Simulation summary

At the r2SCAN meta-GGA level, Sc2GaF9 in No. 164 (-3.6% [0001] uniaxial strain) shows a ΔE vs. the undeformed cell of 4.287 meV per atom and a uniaxial stress (+ tensile, − compressive) of -2.241 GPa.
According to PET-OMat-S+D3(BJ) (machine-learned potential), Cs2UO2Cl4 in No. 12 (under biaxial strain of +3% in the (010) plane) has a ΔE vs. the undeformed cell of 4.095 meV per atom and an average in-plane normal stress (+ tensile, − compressive) of 0.728 GPa.
At the MEAM (force field) level, Fe7Pt in Cmmm (+2% biaxial strain in the (010) plane, other dimensions held) (remark: doubtful: it relaxed to a cell whose proportions differ from the given one's by over 8%) shows a ΔE vs. the undeformed cell of 11.46 meV per atom and an average in-plane normal stress (+ tensile, − compressive) of 7.079 GPa.
According to BEEF-vdW, AgCuHgSnTe4 in No. 82 (+3% [100] uniaxial strain) has a ΔE vs. the undeformed cell of 2.220 meV per atom and a uniaxial stress (+ tensile, − compressive) of 0.710 GPa.
According to PET-OMat-S (machine-learned potential), CaCu5-type LaNi5 (sheared by +1.12% between the [0001] and [11-20] axes) has a ΔE vs. the undeformed cell of 0.366 meV per atom and a shear stress τ of 0.736 GPa.
At the PET-MAD-S 1.6 (machine-learned potential) level, TaNbPd6 in P-6m2 (-2% biaxial strain in the (11-20) plane) shows a ΔE vs. the undeformed cell of 11.63 meV per atom and an average in-plane normal stress (+ tensile, − compressive) of -6.183 GPa.
According to PET-OMat-S (machine-learned potential), Cd3BeS2Te2 in No. 6 (under biaxial strain of +1.5% in the (001) plane) has a ΔE vs. the undeformed cell of 3.156 meV per atom and an average in-plane normal stress (+ tensile, − compressive) of 1.214 GPa.
At the DFT (PBEsol) level, SrCaAg2AsP in No. 164 (under biaxial strain of +3% in the (0001) plane) shows a ΔE vs. the undeformed cell of 20.48 meV per atom and an average in-plane normal stress (+ tensile, − compressive) of 4.714 GPa.
At the DFT (PBEsol) level, BiTeS in C2/m (-2% biaxial strain in the (001) plane) shows a ΔE vs. the undeformed cell of 5.705 meV per atom and an average in-plane normal stress (+ tensile, − compressive) of -1.621 GPa.
At the SevenNet-l3i5 (machine-learned potential) level, V2OF5 in No. 5 (under biaxial strain of -2.4% in the (001) plane) shows a ΔE vs. the undeformed cell of 1.397 meV per atom and an average in-plane normal stress (+ tensile, − compressive) of -0.693 GPa.
At the DFT (PBEsol) level, Zr4Pd4In2BiSb in I-4 (+1.5% biaxial strain in the (001) plane, other dimensions held) shows a ΔE vs. the undeformed cell of 8.042 meV per atom and an average in-plane normal stress (+ tensile, − compressive) of 3.931 GPa.
According to MACE-MPA-0 (machine-learned potential), MgScTi4Ni6 in I4/mmm (-1.6% uniaxial strain along [110]) has a ΔE vs. the undeformed cell of 0.835 meV per atom and a uniaxial stress (+ tensile, − compressive) of -1.156 GPa.
According to GFN1-xTB (tight binding), Pb6CdSTe6 in No. 160 (under biaxial strain of +1% in the (0001) plane) has a ΔE vs. the undeformed cell of 1.290 meV per atom and an average in-plane normal stress (+ tensile, − compressive) of 0.711 GPa.
According to BEEF-vdW, Nb3MoRu2 in No. 123 (under biaxial strain of -2% in the (001) plane) (remark: doubtful) has a ΔE vs. the undeformed cell of 15.60 meV per atom.
At the MACE-MPA-0+D3(BJ) (machine-learned potential) level, Ga4Se3S in No. 186 (+1.2% [1-100] uniaxial strain) shows a ΔE vs. the undeformed cell of 0.900 meV per atom and a uniaxial stress (+ tensile, − compressive) of 0.985 GPa.
According to MACE-MPA-0 (machine-learned potential), TiSiC2 in No. 186 (+0.75% [11-20] uniaxial strain) has a ΔE vs. the undeformed cell of 0.334 meV per atom and a uniaxial stress (+ tensile, − compressive) of 1.228 GPa.